Simulation summary

With LAK on r²SCAN geometries, we obtain for InGaZnO4 (R3m) with Nb on 6.25% of the In sites (7.7×10²⁰ cm⁻³) (crystal with Ga and Zn in separate layers, periodic array of neutral dopants, at the undoped r2SCAN lattice, site symmetry 3m, no spin-orbit coupling) (remark: not checked against measurements; another form is close in energy, and other methods may prefer it) a ΔE_VBM (doped minus undoped, host cores aligned) of 0.010 eV, a VBM spectral weight of 99 %, a Nb-projected weight of the valence-band edge of 0.0 %, a spin splitting at the top of the valence band (E_minority − E_majority) of 0.000 eV, an E_C(doped) − E_C(undoped) with the host cores aligned of 0.022 eV and a retained spectral weight at the conduction band minimum (CBM) of 88 %.
With r²SCAN with a full core hole, we obtain for an O atom (of a hydroxyl; neighbours Zn at 2.05 Å (which has 4 O), Zn at 2.12 Å (4 O), In at 2.25 Å (6 O); H at 0.971 Å; 0.97 Å from the defect) at interstitial H (charge +1; as a hydroxyl; nearest metals Zn at 2.4 Å, Zn at 2.5 Å, In at 2.7 Å, In at 2.7 Å and Zn at 3.0 Å) in amorphous indium-zinc oxide (1:2 In:Zn) (1 eV broadening applied, energy calibrant: measured ZnO peak) (remark: not checked against measurements; a learned potential made the glass) an O K-edge absorption cross section at the 1st of 3 peaks of 1.59 Mb, a X-ray absorption cross-section σ at the 2nd of 3 O K-edge peaks of 0.81 Mb and an O K-edge XANES peak cross-section (peak 3 of 3) of 0.48 Mb.
With DD-RSH-CAM, we obtain for Co_{Hf} in ordered Hf0.5Zr0.5O2 (space group No. 65) a d_min(Co–O), q = -1 of 2.02 Å, a Co dopant offset from the lattice site at q = -1 of 0.00 Å, a d_min(Co–O), q = -2 of 2.14 Å and a Co dopant offset from the lattice site at q = -2 of 0.00 Å.
With LAK on r²SCAN geometries, we obtain for AlP (F-43m) with Ge replacing 3.12% of the Al atoms (7.6×10²⁰ cm⁻³) (periodic neutral impurities, r2SCAN lattice of the undoped host, spin-orbit coupling neglected) (remark: not checked against measurements; dopant states pin the Fermi level, so the carrier count is an estimate) a ΔE_VBM (doped minus undoped, host cores aligned) of -0.023 eV, a VBM spectral weight of 100 %, a Ge-projected weight of the valence-band edge of 0.5 %, a spin splitting at the top of the valence band (E_minority − E_majority) of 0.008 eV, an E_C(doped) − E_C(undoped) with the host cores aligned of -0.031 eV and a retained spectral weight at the conduction band minimum (CBM) of 99 %.
With a mean-field microkinetic model on rev-vdW-DF2 (worse than guessing on published processes), we obtain for a thermal ALD recipe for Ru on Ru(10-15) (pulse order: (EtCp)Ru(DMPD), H2O) (doses: 10 Pa for 2 s then 100 Pa for 10 s, with 5 s purges, dmpd: 2,4-dimethylpentadienyl) (remark: this model missed its lab check; every site acts as a step edge in the model; the precursor already loosens a ligand as it lands; the model has no sink for the precursor's carbon, so any that stays limits growth; no growth of Ru, with solid C favoured; that may be false, as this functional puts deposition too far uphill) a net number of Ru atoms deposited per unit area per cycle at 100 °C of 0.00 atoms/nm².
With HSE06 ΔSCF on r²SCAN+rVV10 geometries, we obtain for a surface Zr atom (bonded to 6 O, and to F of the adsorbate; 1.3 Å below the adsorbate-free surface's top heavy atom; one of 2 alike) beside intact adsorbed BF3 on clean (-111)-oriented monoclinic ZrO2 surface (coverage = 0.75/nm2) (remark: its lab check passed, but had no case like this; its calibration, in a metal, may not carry over; less sure for a transition metal in a compound) a binding energy E_b of the zirconium 3d5/2 level with respect to the vacuum level of the surface without adsorbates (calibrated to one measured line) of 186.99 eV.
With HISS, we obtain for Al_{Sc} in bixbyite Sc2O3 (Sc sublattice position coordinated by 6 O atoms, mean separation 2.12 Å, total spin magnetization 0 μB (charge state 0), 1 μB (charge state -1)) (remark: this method missed its lab check) a charge-state transition level (0/−) referenced to the VBM of 6.36 eV and a charge-state transition level (0/−) under the CBM of 0.29 eV.
With optB88-vdW//rev-vdW-DF2, we obtain for Al(CH3CH(CH2)CH3)F* ⟶ AlF* + CH3CH(CH2)CH3* over the Al termination of D023-type ZrAl3(110) (remark: the same calculation in rev-vdW-DF2 missed its lab check) a forward barrier E_a,fwd, referenced to the adsorbed reactant of 0.65 eV.
With DD-RSH-CAM, we obtain for Ir on Ti's site in Pb2ZrTiO6 (space group R3m) (remark: spin-orbit coupling matters here, and is left out; less sure for a partly filled d or f shell; a charge may not be stable; an unsure finite-size correction) a charge-state transition level (5+/3+) referenced to the VBM of 0.17 eV and a charge-state transition level (5+/3+) under the CBM of 4.24 eV.
Calculations on perovskite BaTiO3 with 4 La for Ba and 4 Sc for Ti in 8 formula units (one quasi-random cell, stress-free, space group Cc, pseudocubic axes a ≤ b ≤ c) with PBEsol on r²SCAN+rVV10 geometries (remark: not checked against measurements) yield a mean Born dynamical charge of barium in the a direction of 2.81 e, a mean Ba BEC along b of 2.81 e, an average Born effective charge of Ba along the c axis of 2.80 e, a mean Born dynamical charge of lanthanum in the a direction of 4.15 e, a mean La BEC along b of 4.15 e and an average Born effective charge of La along the c axis of 4.41 e.
With HSE06 hybrid DFT, we obtain for substitutional In on an Al site near the amorphous Al2O3/amorphous InGa3Zn2O8 interface (2.3 Å into the amorphous Al2O3 from interface 2, at a site bonded to 4 O, Fermi level at the VBM of amorphous InGa3Zn2O8, against tetragonal In and fcc Al) (remark: one site in one model; a hybrid's energy for a metal is a doubtful reference; not checked against measurements) an E_form(q = +2) of 1.92 eV, an E_form(q = +1) of 3.31 eV and an E_form(q = 0) of 4.43 eV.
Calculations on gaseous InF3(C2H4) (name: (ethylene)trifluoroindium) with binary-encounter-Bethe (BEB) theory on G0W0 levels//ωB97X-D3(BJ) (remark: not checked against measurements) yield a total EI cross section (200 eV) of 11.0 Å², a total EI cross section (500 eV) of 7.14 Å² and a total EI cross section (1000 eV) of 4.52 Å².